First-principles data

gaseous Sn(SiH3), name: (silyl)tin by ωB97M-V//ωB97X-D3(BJ) => Sn 5p share of the extra electron's orbital in the relaxed anion 93 %, H 1s share of the extra electron's orbital in the relaxed anion 4 %, root-mean-square radius of the extra electron's orbital in the relaxed anion 2.1 Å
gaseous SnH3(OiPr), name: trihydrido(isopropoxo)tin by ωB97M-V//ωB97X-D3(BJ) => Sn 5p share of the extra electron's orbital in the relaxed anion 47 %, Sn 5s share of the extra electron's orbital in the relaxed anion 17 %, H 1s share of the extra electron's orbital in the relaxed anion 17 %, O 2p share of the extra electron's orbital in the relaxed anion 13 %, share of the extra electron's orbital in the relaxed anion that lies outside the free atoms' occupied shells 4 %, root-mean-square radius of the extra electron's orbital in the relaxed anion 2.1 Å
gaseous SnEt2Cl2, name: dichlorodiethyltin by ωB97M-V//ωB97X-D3(BJ) => Sn 5p share of the extra electron's orbital in the relaxed anion 39 %, Cl 3p share of the extra electron's orbital in the relaxed anion 24 %, Sn 5s share of the extra electron's orbital in the relaxed anion 21 %, C 2p share of the extra electron's orbital in the relaxed anion 9 %, root-mean-square radius of the extra electron's orbital in the relaxed anion 2.2 Å
gaseous SnH2Et, name: ethyldihydridotin by ωB97M-V//ωB97X-D3(BJ) => Sn 5p share of the extra electron's orbital in the relaxed anion 63 %, Sn 5s share of the extra electron's orbital in the relaxed anion 19 %, H 1s share of the extra electron's orbital in the relaxed anion 9 %, C 2p share of the extra electron's orbital in the relaxed anion 7 %, root-mean-square radius of the extra electron's orbital in the relaxed anion 2.0 Å
gaseous SnMeF2, name: difluoro(methyl)tin by ωB97M-V//ωB97X-D3(BJ) => Sn 5p share of the extra electron's orbital in the relaxed anion 34 %, Sn 5s share of the extra electron's orbital in the relaxed anion 26 %, C 2p share of the extra electron's orbital in the relaxed anion 21 %, F 2p share of the extra electron's orbital in the relaxed anion 10 %, root-mean-square radius of the extra electron's orbital in the relaxed anion 2.0 Å